harmonic transition-state theory on RPBE//rev-vdW-DF2 run on the reaction Sc(CH3CH(CH2)CH3)Cp2* + H* → ScCp2* + CH3CH(CH3)CH3* on Al/Sc-terminated Al3Sc(111) (remark: a pose with a barely broken bond is lower) finished: common logarithm of the rate constant of the forward reaction in s⁻¹ per site, at 200 °C and unit coverages = 4.6, common logarithm of the rate constant of the forward reaction in s⁻¹ per site, at 300 °C and unit coverages = 6.2, common logarithm of the rate constant of the forward reaction in s⁻¹ per site, at 400 °C and unit coverages = 7.2
DFT (LDA) run on monoclinic (P21/c) HfO2 with Lu on 12.5% of the cation sites and compensating vacancies on 3.12% of the O sites, stress-free, one quasi-random Hf28Lu4O62 cell (remark: not checked against measurements) finished: total energy difference with respect to the polar Pca2_1 polymorph = -30.2 meV per formula unit
harmonic transition-state theory on rev-vdW-DF2 run on surface reaction SiClOC(CH3)(CHC(CH3)(O))(ads) → SiOC(CH3)(CHC(CH3)(O))(ads) + Cl(ads) on PtSi(011) with Si termination (b < a < c setting) (remark: this method missed its lab check on barriers) finished: log10 of the forward rate coefficient in s⁻¹ at 200 °C = 8.1, log10 of the forward rate coefficient in s⁻¹ at 300 °C = 8.9, log10 of the forward rate coefficient in s⁻¹ at 400 °C = 9.4, log10 of the reverse rate coefficient in s⁻¹ per surface site at 300 °C, for unit coverages of the reacting species = 8.6
DD-PBE0 on HSE06 geometries run on α-quartz SiO2 (P3221), Zr on Si's site next to interstitial H, charge 0, spin 1/2, about C1 symmetry, nucleus: Si with 4 O at 1.61 to 1.67 Å, 3.14 Å from the atom with the most spin (remark: this charge is never the stable one; the isotropic part lacks core polarization) finished: Fermi-contact hyperfine coupling a for silicon-29 = -3.82 MHz, axial spin-dipolar term b of the ²⁹Si A-tensor (A∥ = a_iso + 2b) = -3.76 MHz
harmonic transition-state theory on rev-vdW-DF2 run on the reaction MoO2Cl2* → MoO2Cl* + Cl* on Mo(110) precovered with 3.6 CH3 per nm², 1.12 nm² cell (remark: this method missed its lab check on clean surfaces' barriers; may be too fast, as any rise to the separated fragments isn't counted) finished: log10 of the forward rate coefficient in s⁻¹ at 200 °C = 9.4, log10 of the forward rate coefficient in s⁻¹ at 300 °C = 9.9, log10 of the forward rate coefficient in s⁻¹ at 400 °C = 10.3, log10 of the probability of reaction per impinging gas molecule at 300 °C, provided the layer does not block it = 0.0
DFT-PBEsol run on wurtzite Al0.83Sc0.17N doped with 12.5% Lu on the cation sites, zero stress, single Al34Sc8Lu6N48 SQS, monodomain state (remark: the same calculation in r2SCAN+rVV10 missed its lab check) finished: d33 piezoelectric coefficient = 21.8 pm/V, d31 piezoelectric coefficient = -8.2 pm/V, d15 piezoelectric coefficient = -2.9 pm/V, clamped-film piezoelectric coefficient d33,f along c = 11.70 pm/V
PBEsol ΔSCF on r²SCAN+rVV10 geometries run on uncovered (100) face of Si0.5Ge0.5, reconstructed into asymmetric dimers with primitive (2×2) periodicity, surface Si atom (bonded to 2 Si and Ge, and to N of the adsorbate; 0.6 Å below the adsorbate-free surface's top heavy atom) beside intact adsorbed pyridine, surface coverage 0.82 nm⁻² (remark: one random arrangement of the alloy) finished: EB(Si 2p3/2) (adsorbate-free surface E_vac = 0, calibrated to one experimental line) = 104.81 eV, Si 2p3/2 CLS relative to the substrate component = 0.51 eV
r²SCAN-D4//PBE0-D3(BJ) run on gas-phase reaction SiMe4 + H2S → SiMe3(SH) + CH4 (remark: not checked against measurements) finished: enthalpy of reaction at 298 K = -69.4 kJ/mol
r²SCAN+rVV10//rev-vdW-DF2 run on reaction Si(CH3)3(N(C(CH3)(NCH(CH3)2))(CH(CH3)2))* → Si(CH3)2(N(C(CH3)(NCH(CH3)2))(CH(CH3)2))* + CH3* on Cu(111) (remark: the same calculation in rev-vdW-DF2 missed its lab check; the surface itself rearranges) finished: forward barrier Ea,fwd, referenced to the adsorbed reactant = 2.12 eV, transition-state level on the energy profile, with the gas-phase reactant as zero = 1.03 eV
r²SCAN-D4//ωB97X-D3(BJ) run on the gas-phase dissociative ionization e⁻ + Mo(EtCp)(CO)2 → Mo(EtCp)(CO) + CO⁺ + 2 e⁻ (remark: not checked against measurements) finished: 0 K thermochemical threshold energy = 16.21 eV
HSE06 on r²SCAN+rVV10 geometries run on free-standing (112) slab of tetragonal (P42/nmc) Hf0.5Zr0.5O2 with 7 cation layers, indices in the a, b, c = 3.6, 3.6, 5.2 Å setting, Hf/Zr alternating plane by plane, adsorbate-free (remark: not checked against measurements; the film left that phase as it relaxed, and what it became depends on the search; the k-mesh can miss a band edge) finished: ionisation energy I (mean of top and bottom faces) = 7.21 eV, depth of the conduction band minimum below the vacuum level, averaged over both faces = 2.13 eV, calculated band gap Eg (counting any surface states) = 5.08 eV
RPBE on rescaled r²SCAN geometries run on CuAl2 (I4/mcm) (remark: not checked against measurements) finished: bulk ballistic G/A along [100] (T = 300 K) = 0.943 ×10¹⁵ S/m²
DFT-HSE06 run on one F atom replacing one O atom in a-InGaZnO4, O site originally coordinated by Ga (1.83 Å) and three In (2.11, 2.18, 2.27 Å), EF at the CBM, referenced to ½F2 and ½O2 (remark: a learned potential made the glass; not checked against measurements; one site in one model; includes a lasting rearrangement of the glass) finished: formation energy at charge -1 = 1.06 eV
DFT-r2SCAN run on amorphous phase of In-Ga-Zn-O with 10:1:1 cation stoichiometry, O atom (bonded to 2 In, 1 Ga and 1 Zn; 3.04 Å from the defect) at interstitial H (charge +1; as a hydroxyl; nearest metals Zn at 2.2 Å, In at 2.5 Å, In at 2.6 Å, In at 2.7 Å and In at 2.9 Å) (remark: not checked against measurements; a learned potential made the glass; without the cell's charged background, about 0.2 eV higher per unit of positive charge; with the core hole its sign may differ) finished: initial-state chemical shift of the O 1s binding energy from its mean in the defect-free film = -0.35 eV, initial-state O 1s core-level binding energy shift relative to the same atom in the defect-free structure = -0.06 eV
DFT-r2SCAN run on a-In-Zn-O (cation ratio In:Zn = 1:3), Zn atom (bonded to 4 O; 2.86 Å from the defect) at an O vacancy holding one H (charge -1; as H on metal; the missing O was bonded to 1 In and 3 Zn; nearest metals Zn at 1.9 Å, Zn at 2.0 Å, Zn at 2.1 Å, In at 2.1 Å and Zn at 3.0 Å) (remark: not checked against measurements; a learned potential made the glass; it may ionize in a larger cell; metals trap two of the electrons, and in HSE06 such forms are almost never as stable as charge +1; without the cell's charged background, about 0.2 eV higher per unit of positive charge; with the core hole its sign may differ) finished: initial-state chemical shift of the Zn 1s binding energy from its mean in the defect-free film = 0.43 eV, initial-state Zn 1s core-level binding energy shift relative to the same atom in the defect-free structure = 0.12 eV
scalar-relativistic PBE0 run on bromine–iodine neutral-atom pair in isolation, CM-frame energies, classical scattering off the repulsive wall of the lowest electronic state found (remark: not checked against measurements) finished: MTCS at 100 eV = 5.34 Å², MTCS at 300 eV = 3.31 Å², MTCS at 1000 eV = 1.81 Å², MTCS at 3000 eV = 0.943 Å²
rev-vdW-DF2 run on TiSi (Pnma), (201) surface plane, outer planes as cut: Si/TiSi/Ti/Ti at depths of 0.0/0.6/1.2/1.3 Å, axes: 6.5 × 3.6 × 5.0 Å (remark: not checked against measurements) finished: electron work function = 4.54 eV
DFT-PBEsol run on interstitial N at the coincidence interface of B20 CoSi(001) with N-terminated TiN(111), solute coverage 1 atom per 1.15 nm², 6:15 coincidence cell, 0° rotation, TiN strained 1.5% and -2.4% (remark: the same calculation in r2SCAN missed its lab check; an idealized interface, with no sites tried inside the TiN; the interface was relaxed in a higher electronic state) finished: change in Griffith work of interfacial separation per solute atom (Rice-Wang, negative if embrittling), solute on the TiN fracture surface = 0.14 eV
DFT (LDA) run on HfO2, polar orthorhombic Pca21 structure, O sublattice 1.56% vacant with no charge compensation, Hf32O63 cell, single-domain (111) film at +2% equibiaxial strain, index 1 for the long axis and 3 for the direction of polarization with respect to fluorite (remark: not checked against measurements) finished: elastic stiffness C11 = 370 GPa, elastic stiffness C22 = 394 GPa, elastic stiffness C33 = 380 GPa, elastic stiffness C23 = 124 GPa, elastic stiffness C13 = 108 GPa, elastic stiffness C12 = 139 GPa
DFT (LDA) run on rutile TiO2 with 2 Ti replaced by Al and 1 oxygen vacancy in a supercell of 16 formula units, lowest arrangement found, (101) film strained 50% of the way to the lattice of IrO2, space group Cm, the ideal rutile cell's axes (remark: the same calculation in r2SCAN+rVV10 missed its lab check; the rutile cell can't hold a distortion that may lower it; functionals give different space groups; for one orientation of the dopants; the cell is polar, so this may be a frozen ferroelectric's response; r2SCAN+rVV10 missed a lab check of how strain shifts anatase's soft mode; undoped rutile TiO2 comes out much too soft) finished: soft-mode frequency along the a axis = 87 cm^-1, soft-mode frequency ωs in the b direction = 87 cm^-1, c-axis soft-mode frequency = 58 cm^-1, Δε_soft/ε_ion along a = 0.37, soft-mode share of the b-axis lattice permittivity = 0.32, fraction of the c-axis ionic permittivity due to the soft mode = 0.67
ωB97X-D3(BJ) run on gaseous Sn(NMe2)3, name: tris(dimethylamido)tin finished: distance between the central Sn atom and a coordinating N atom = 2.043 Å, bond angle ∠(N–Sn–N) = 103 °
r²SCAN+rVV10 run on perovskite modification of SrTiO3, (001) film at 0% biaxial strain, space group Cc, pseudocubic axes a ≤ b (remark: this method missed its lab check; functionals disagree on how polar it is; the cell is polar, so this may be a frozen ferroelectric's response; its symmetry isn't settled; r2SCAN+rVV10 missed a lab check of how strain shifts anatase's soft mode; omits the quantum motion that keeps real SrTiO3 non-polar) finished: soft-mode frequency along the a axis = 22 cm^-1, soft-mode frequency ωs in the b direction = 22 cm^-1, c-axis soft-mode frequency = 19 cm^-1, Δε_soft/ε_ion along a = 0.11, soft-mode share of the b-axis lattice permittivity = 0.15, fraction of the c-axis ionic permittivity due to the soft mode = 0.45
HSE06 + transition-state theory with a kT/h prefactor run on V_O near the a-Al2O3/a-InGaZn4O7 interface, 2.1 Å into the amorphous Al2O3 from interface 2, total charge +1, reaction: H in the O vacancy → the vacancy + H on a nearby anion (remark: one path at one site in one model; the reactants have a lower arrangement; not checked against measurements) finished: common logarithm of the forward rate coefficient in s⁻¹, with zero-point correction, at 125 °C = -1.6, common logarithm of the forward rate coefficient in s⁻¹, with zero-point correction, at 400 °C = 4.5
optB88-vdW//rev-vdW-DF2 run on RuOF4* + H* -> RuOF3* + HF* on Ru (0001) (remark: this method puts whole depositions too far uphill) finished: energy of reaction with all species adsorbed separately = 0.35 eV